Computed values

transition-state theory on optB88-vdW//r2SCAN+rVV10 gives Mo(CO)6 adsorbed on a full inhibitor layer of benzenethiol (bound by PhSH → C6H5* + S* + ½ H2; 2.0 per nm²), less one molecule per cell, on bare (110) face of molybdenum (1.54 nm² surface unit cell, gas-phase pressure of 10 Pa) (remark: not checked against measurements; the adsorbed molecule has taken so much charge that it has all but reacted; with estimated vibrations) a log10 θ_mol,eq (fractional, non-reactive) at 250 °C of 0.0.
transition-state theory on optB88-vdW//r2SCAN+rVV10 predicts that methoxo(methyl)bis(methylcyclopentadienyl)hafnium adsorbed on a full inhibitor layer of 3-hexyne (bound by hexyne → C6H9* + ½ H2; 3.4 per nm²) on bare W(110) (1.48 nm² cell, gas at 10 Pa) (remark: not checked against measurements; with estimated vibrations) has a log10 θ_mol,eq (fractional, non-reactive) at 250 °C of -6.9.
transition-state theory on ωB97M-V//r2SCAN+rVV10 gives bis(ethylcyclopentadienyl)ruthenium adsorbed on a full inhibitor layer of (dimethylamino)dimethyl(octyl)silane (bound by SiMe2(nOct)(NMe2) + H* → SiC10H23* + C2H7N; 0.7 per nm²) on methylated amorphous SiO2 with 2.8 Si-CH3/nm² and 1.4 OH/nm² (model of SiOCH) (1.45 nm² surface unit cell, gas-phase pressure of 10 Pa) (remark: not checked against measurements; one patch of a glass that a learned potential made; the slab may have a lower form; with estimated vibrations) a log10 θ_mol,eq (fractional, non-reactive) at 250 °C of -7.4.
transition-state theory on ωB97M-V//r2SCAN+rVV10 predicts that tricarbonyl(trimethylenemethane)ruthenium adsorbed on a full inhibitor layer of aniline (bound by aniline + OH* → C6H6N* + H2O; 4.2 per nm²) on amorphous HfO2 with 6.7 OH per nm² (1.19 nm² cell, gas at 10 Pa) (remark: not checked against measurements; one patch of a glass that a learned potential made; with estimated vibrations) has a log10 θ_mol,eq (fractional, non-reactive) at 250 °C of -9.4.